Computed values

## tetragonal TaCs₂OI₄Br (I4mm)
r2SCAN0 results
computed energy gap: 3.04 eV

## rhombohedral Fe₂LiIO₆ (R3), at the lattice parameters of LiNi₂IO₆
r2SCAN+rVV10 results
computed energy gap: 1.35 eV